[PET-MAD-S 1.6 (machine-learned potential)] NbWMo2S8 (Pmm2) (remark: doubtful: it includes the strain energy of another functional's geometry): formation energy referenced to the Pmmn phases of WMoS₄ and NbMoS₄ = 2.389 meV per atom